Computed values

| Crystal | Case | Theory | Remark | Result |
|---|---|---|---|---|
| CH4/NbSi2(10-12) (Si-terminated) | - | rev-vdW-DF2 | - | adsorbate C–H bond length 1.10 angstrom |
| SiCl3OCH3/TaSi2(10-12) (Si-terminated) | - | rev-vdW-DF2 | - | adsorbate C–H bond length 1.10 angstrom; adsorbate C–O bond length 1.44 angstrom; adsorbate O–Si bond length 1.63 angstrom; longest Si-Cl bond length in the adsorbate 2.05 angstrom |
| CH3F/Rh(111) adsorption system | - | rev-vdW-DF2 | - | adsorbate C–H bond length 1.10 angstrom; adsorbate C–F bond length 1.41 angstrom |
| CH4 adsorbed on the Ru(0001) surface precovered with 5.9 × 10^14 I atoms/cm² | lateral cell area: 1.02 nm² | rev-vdW-DF2 | - | adsorbate C–H bond length 1.10 angstrom |
| Al/Co-terminated CoAl(110) with adsorbed CH3C(N)NC | - | rev-vdW-DF2 | the program warned about an electronic state | adsorbate C–H bond length 1.10 angstrom |
| CH3F/Ir(211) adsorption system | - | rev-vdW-DF2 | - | adsorbate C–H bond length 1.10 angstrom; adsorbate C–F bond length 1.43 angstrom |